Crystal	Case	Method	Remark	Reaction energy of the ligand's uptake [eV]
(111) surface of SrF2	reaction Sr* + F* + SiI4(g) → SrI* + SiFI3(g) at a top Sr atom (originally bonded to 7 F), surface area of 1.29 nm² per cell	HSE06-D3(BJ)//r2SCAN+rVV10	not checked against measurements	-0.89